Simulation summary

With RPBE//rev-vdW-DF2, we obtain for SiHCl3* dissociation into SiHCl2* and Cl* on the Si-terminated (112) surface of tetragonal WSi2 with 14.5 preadsorbed F atoms per nm² (A = 1.24 nm²) (remark: the layer has a lower arrangement that the search missed; the surface itself rearranges; counts from the reactant's rearranged layer; the top may be too high, as its layer is in a higher form than the reactant's; may include a further rebuilding of the surface; only an estimate, as no saddle converged) a transition-state energy referenced to the vapor-phase reactant of 2.89 eV.